DFT results

| Compound | Space group | Method | Refractive index in the long-wavelength limit | Optical dielectric constant | Real refractive index (589 nm) | Birefringence in the long-wavelength limit | Birefringence (λ = 589 nm) | Direct optical absorption onset E_onset at 1 μm⁻¹ [eV] |
|---|---|---|---|---|---|---|---|---|
| ErCrO4 | I4122 | r2SCAN+U shifted to the HSE06 gap | 2.17 | 4.71 | 2.54 | 0.176 | 0.132 | 2.33 |